{"compound": "trigonal Cd2HgZn3S6", "space_group": "P3m1, #156", "system": "+2% biaxial strain in the (10-10) plane, other dimensions held", "method": "PET-MAD-S 1.6+D3(BJ) (machine-learned potential)", "ΔE vs. the undeformed cell [meV per atom]": 8.222, "mean in-plane stress σ∥ (positive = tensile) [GPa]": 2.864}
{"compound": "GaB4As3PSb", "space_group": "P1", "system": "-2.4% uniaxial strain along [100]", "method": "SevenNet-l3i5 (machine-learned potential)", "ΔE vs. the undeformed cell [meV per atom]": 3.219, "tension-positive uniaxial stress [GPa]": -2.757}
{"compound": "monoclinic ordered Sr0.5Ca0.5I2", "space_group": "P2/m, #10", "system": "+2% biaxial strain in the (100) plane, other dimensions held", "method": "r2SCAN+D3(BJ)", "ΔE vs. the undeformed cell [meV per atom]": 3.744, "mean in-plane stress σ∥ (positive = tensile) [GPa]": 0.665}
{"compound": "monoclinic Ca2Cd3Se4Te", "space_group": "Cm, #8", "system": "+2.25% uniaxial strain along [100], other dimensions held", "method": "r2SCAN meta-GGA", "ΔE vs. the undeformed cell [meV per atom]": 3.654, "tension-positive uniaxial stress [GPa]": 1.949}
{"compound": "RbKZnSn", "space_group": "P21/m", "system": "+2.4% biaxial strain in the (001) plane", "method": "HSE06 hybrid DFT", "ΔE vs. the undeformed cell [meV per atom]": 1.867, "mean in-plane stress σ∥ (positive = tensile) [GPa]": 0.324}
{"compound": "SrIn2O4", "space_group": "Pnma", "system": "-1.2% uniaxial strain along [001]", "method": "PET-MAD-S 1.6+D3(BJ) (machine-learned potential)", "ΔE vs. the undeformed cell [meV per atom]": 1.088, "tension-positive uniaxial stress [GPa]": -2.221}
{"compound": "orthorhombic ordered Ga0.5Al0.5As0.5Sb0.5", "space_group": "Pmm2, #25", "system": "-1.5% biaxial strain in the (001) plane, other dimensions held", "method": "LAK", "ΔE vs. the undeformed cell [meV per atom]": 4.703, "mean in-plane stress σ∥ (positive = tensile) [GPa]": -2.080}
{"compound": "rhombohedral HfSeH2", "space_group": "R-3m, #166", "system": "-3% biaxial strain in the (0001) plane", "method": "r2SCAN+rVV10", "ΔE vs. the undeformed cell [meV per atom]": 20.19, "mean in-plane stress σ∥ (positive = tensile) [GPa]": -8.840}